According to DFT-PBE, omega-tungsten diboride (+1% biaxial strain parallel to (10-10)) has a DOS near E<sub>F</sub> (about ±0.4 eV) of 0.293 states/eV per atom, an energy difference ΔE with respect to the unstrained lattice of 4.100 meV/atom and an average of the two in-plane principal stresses (tension taken as positive) of 7.036 GPa.

According to DFT (LDA), BaPbOS (R3m) (-2% strain applied along the [0001] axis) has a calculated E<sub>gap</sub> of 1.73 eV.

According to DFT-PBEsol, Pb3Ge3WO12 (R3) has a volume per atom of 17.1 Å3/atom.

According to DFT (LDA), a 2D form of Zr<sub>2</sub>S<sub>3</sub>Se has a calculated E<sub>gap</sub> of 0.80 eV.